zirconium monosilicide (Cmcm, no. 63), zirconium vacancy (V<sub>Zr</sub>) by r2SCAN (remark: not checked against measurements; a lower path may exist) → migration volume (along c) 6.1 Å³, Vineyard attempt frequency (along c) 25 THz, magnitude of the saddle's imaginary frequency (along c) 2.7 THz
wz-GaN with a cation-site In concentration of 16.7%, zero stress, single Ga<sub>40</sub>In<sub>8</sub>N<sub>48</sub> SQS, monodomain state by r2SCAN+rVV10 (remark: this method missed its lab check) → piezoelectric constant d33 3.5 pm/V, piezoelectric constant d31 -1.8 pm/V, piezoelectric constant d15 -3.9 pm/V, piezoelectric constant d33,f of a clamped film (along c) 2.47 pm/V
the gas-phase dissociative electron attachment e⁻ + MeNO2 → NO2 + CH3⁻, parent molecule: nitromethane by PBE0-D3(BJ)//ωB97X-D3(BJ) (remark: not checked against measurements) → thermochemical threshold energy at 0 K 2.54 eV
rutile-phase TiO<sub>2</sub> containing 1 Y in place of Ti and 1 F in place of O per 8 formula units, lowest-energy config. found, zero-stress cell, s.g. Cm, ideal-rutile axes a ≤ b, monodomain, const. strain, 0 K by r2SCAN+rVV10 with PBEsol's Born charges and ε∞ (remark: this method missed its lab check; undoped rutile TiO2 comes out much too soft) → permittivity between fields of ±1 MV/cm (along c) 62.2, polarization induced by 1 MV/cm (along c, in the stiffer sense) 5.40 μC/cm², energy density stored at 1 MV/cm (along c, in the stiffer sense) 2.68 J/cm³, polarization induced by 1 MV/cm (along c, in the softer sense) 5.43 μC/cm², energy density stored at 1 MV/cm (along c, in the softer sense) 2.69 J/cm³
amorphous In-Ga-Zn oxide (In:Ga:Zn = 5:1:3), In atom (with a share of the trapped electrons; neighbours O at 2.16, 2.21, 2.33, 2.34 and 2.46 Å; nearest metal In at 2.84 Å; 3.48 Å from the defect) at interstitial H (charge -1; as a hydroxyl; nearest metals Zn at 2.5 Å, Zn at 2.6 Å, Zn at 2.6 Å, In at 2.9 Å and In at 2.9 Å) by LAK on r2SCAN geometries (remark: such values missed their lab check, which had only other elements; a learned potential made the glass; metals trap two of the electrons, and in HSE06 such forms are almost never as stable as charge +1; includes a lasting rearrangement of the glass) → quadrupole coupling C_Q of ¹¹⁵In 235 MHz, field-gradient asymmetry η 0.67
formation of cyclo[C(CH<sub>2</sub>CH<sub>3</sub>)CH<sub>2</sub>CH<sub>2</sub>CH<sub>2</sub>CH]* and H* from cyclo[C(CH<sub>2</sub>CH<sub>3</sub>)CH<sub>2</sub>CH<sub>2</sub>CH<sub>2</sub>CH<sub>2</sub>]* on the Ni(111) facet by r2SCAN+rVV10//rev-vdW-DF2 (remark: not checked against measurements) → reaction energy (each species adsorbed separately) -0.75 eV
bimolecular gas-phase insertion step SiCl<sub>2</sub> + HfF<sub>4</sub> → Hf(SiCl<sub>2</sub>F)F<sub>3</sub> by PBE0-D3(BJ)//ωB97X-D3(BJ) (remark: the same calculation in ωB97M-V missed its lab check on transition metals' reaction enthalpies) → reaction enthalpy at 298 K -66.7 kJ/mol
amorphous Si3N4 with 4.3 NH2 and 4.3 NH per nm², tricarbonyl(trimethylenemethane)ruthenium adsorbed on a full inhibitor layer of pivalic acid (bound by tBuCOOH + NH2* → C5H9O2* + NH3; 3.4 per nm²), less one molecule per cell,, 1.16 nm² cell by r2SCAN+rVV10 (remark: not checked against measurements; one patch of a glass that a learned potential made; the slab has a lower form) → molecular adsorption energy (negative if bound) -0.72 eV